First-principles data

| Formula | Space group | Case | Theory | Remark | Result |
|---|---|---|---|---|---|
| amorphous SiO2 with 4.1 OH per nm² | - | reaction (O)2SiH(NMe2)* + H2O → (O)2SiH(OH)* + HNMe2 (co-reactant's ligand exchange; following O-H* + SiH(NMe2)3 → O-SiH(NMe2)2* + HNMe2 and then O-H* + O-SiH(NMe2)2* → (O)2SiH(NMe2)* + HNMe2; the grafted Si is bonded to two O of the surface), 1.45 nm² cell | HSE06-D3(BJ)//r2SCAN+rVV10 | r2SCAN+rVV10 missed its lab check on barriers; one patch of a glass that a learned potential made | energy barrier relative to the adsorbed reactants 0.76 eV; relative energy of the TS (separated reactants = 0) 0.24 eV; E(TS) − E(adsorbed products) 1.24 eV; overall activation energy (maximum energy increase from any state to any later state, including desorption) 0.76 eV |
| Ta2C | P-3m1 | B trapped at a vacancy of C, B next to 6 Ta | r²SCAN | rough, from a coarse k-mesh | relaxation volume 2.1 Å3 |
| a-In–Ga–Zn–O with cation ratio In:Ga:Zn = 2:1:2 | - | nearest metal to an H on metal at interstitial H (charge -1) | LAK ΔSCF on r2SCAN geometries | not checked against measurements; a learned potential made the glass; without the cell's charged background, about 0.2 eV higher per unit of positive charge; some sites include a lasting rearrangement of the glass; most sites probably have a lower form | relative Zn 2p binding energy (Zn mean in the defect-free film set to zero), mean across the 12 sites with 3 O + 1 H coordination -0.07 eV; relative Zn 2p binding energy (Zn mean in the defect-free film set to zero), mean across the 4 sites with 4 O + 1 H coordination -0.25 eV |
| hydroxylated α-Al2O3(0001), with 15.3 bridging OH per nm² | - | B atom (in BCl; bonded to Cl, and to 3 O of the surface) of the adsorbed product of the step O-H* + O-BCl2* → (O)2BCl* + HCl (earlier: BCl3 binds at O-H and loses Cl as HCl), coverage 0.73 per nm² | HSE06 ΔSCF on r2SCAN+rVV10 geometries | not checked against measurements; the product may have lower forms | ΔEB(B 1s) relative to B bound to 3 Cl in BCl₃(g) -3.42 eV |
| GaF3(01-12) with one added GaF3 unit | - | reaction Ga(HCOO)* + 2 F* → GaF2(HCOO)(g) at the added Ga atom (originally bonded to 6 F), 2.01 nm² cell | r2SCAN+rVV10 | not checked against measurements; a state may be metastable | energy cost of releasing the etch product from the surface into the gas phase 3.15 eV |
| a-Ga-Zn-O (cation ratio Ga:Zn = 1:2) | - | O atom (bonded to 3 Zn; 2.06 Å from the defect) at interstitial H (charge -1; as a hydroxyl; nearest metals Zn at 2.4 Å, Zn at 2.4 Å, Zn at 2.7 Å, Zn at 2.9 Å and Ga at 3.3 Å) | LAK on r2SCAN geometries | such values missed their lab check; a learned potential made the glass; metals trap two of the electrons, and in HSE06 such forms are almost never as stable as charge +1; includes a lasting rearrangement of the glass | electric quadrupole coupling constant C_Q of the O-17 nucleus 3.30 MHz |
| Ga₂O₃ with an amorphous structure | - | O atom (bonded to 3 Ga; to 4 Ga without the defect; 1.80 Å from the defect) at an O vacancy (charge +2; the missing O was bonded to 4 Ga; nearest metals Ga at 2.0 Å, Ga at 2.1 Å, Ga at 2.5 Å, Ga at 2.7 Å and Ga at 3.1 Å) | LAK on r2SCAN geometries | such values missed their lab check; a learned potential made the glass; the sign means little, as η is near 1 | electric quadrupole coupling constant C_Q of the O-17 nucleus 3.43 MHz |
| a-In–Ga–Zn–O with cation ratio In:Ga:Zn = 2:1:3 | - | In atom (with a share of the trapped electrons; neighbours O at 2.13, 2.29, 2.34, 2.56 and 2.57 Å; nearest metal Zn at 2.61 Å; 2.85 Å from the defect) at interstitial H (charge -1; as a hydroxyl; nearest metals Zn at 2.5 Å, Zn at 2.6 Å, Zn at 2.6 Å, Ga at 2.7 Å and In at 2.7 Å) | r²SCAN | not checked against measurements; a learned potential made the glass; it may ionize in a larger cell; metals trap two of the electrons, and in HSE06 such forms are almost never as stable as charge +1; without the cell's charged background, about 0.2 eV higher per unit of positive charge; with the core hole its sign may differ | initial-state contribution to the In 1s binding energy shift from the average over In atoms in the defect-free film 0.17 eV; initial-state In 1s core-level binding energy shift relative to the same atom in the defect-free structure 0.09 eV |